Computed values

* tetragonal BaScMgPt2 in I-4m2: r²SCAN bulk modulus 73 GPa
* CsH2I in Pmmn: r2SCAN shifted to the HSE06 gap+SOC refractive index at 589 nm (along a) 1.71, refractive index at 589 nm (along b) 1.76, refractive index at 589 nm (along c) 1.72